DFT results

amorphous SiO2 surface at a coverage of 4.1 OH per nm², intact adsorbed ClF3, coverage 0.69 per nm² by r2SCAN on r2SCAN+rVV10 geometries (remark: one small patch, and a learned potential made the glass; the surface is metastable, as it has a lower form) → adsorbate-induced vacuum level shift relative to the adsorbate-free surface 0.11 eV
amorphous Al2O3 surface at a coverage of 7.2 OH per nm², intact adsorbed NH3, coverage 0.90 per nm² by r2SCAN on r2SCAN+rVV10 geometries (remark: one small patch, and a learned potential made the glass; the surface is metastable, as it has a lower form) → adsorbate-induced vacuum level shift relative to the adsorbate-free surface -0.71 eV